Calculated properties

Ba2InGaO5 in Imma
functional: r²SCAN
highest polar longitudinal frequency: 796 cm-1

ordered Ba<sub>0.5</sub>Ca<sub>1.5</sub>Si<sub>5</sub>O<sub>3</sub>N<sub>6</sub> in No. 1
functional: r²SCAN
highest polar longitudinal frequency: 1235 cm-1

NaCaVO<sub>4</sub> in No. 63
functional: r²SCAN
highest polar longitudinal frequency: 960 cm-1

InGa3O6 in Cm
functional: r²SCAN
highest polar longitudinal frequency: 811 cm-1

ordered BaHf<sub>0.5</sub>Ti<sub>0.5</sub>N<sub>2</sub> in No. 99
functional: r²SCAN
highest polar longitudinal frequency: 825 cm-1

YBi<sub>2</sub>O<sub>4</sub>I in No. 123
functional: r²SCAN
highest polar longitudinal frequency: 527 cm-1

CsBaVS<sub>4</sub> in No. 62
functional: r2SCAN and r2SCAN+rVV10
highest polar longitudinal frequency: 530 cm-1

Ca8N4S in F-43m
functional: r²SCAN
highest polar longitudinal frequency: 468 cm-1

CeOCl (cerium oxychloride) in No. 129
functional: r2SCAN+U and HSE06
highest polar longitudinal frequency: 541 cm-1

SrMg3SiN4 in I41/a
functional: r²SCAN
highest polar longitudinal frequency: 861 cm-1

Ca<sub>3</sub>SnSi<sub>2</sub>O<sub>9</sub> in No. 14
functional: r²SCAN
highest polar longitudinal frequency: 1084 cm-1

CaMnTeO6 in P312
functional: r2SCAN+U and HSE06
highest polar longitudinal frequency: 740 cm-1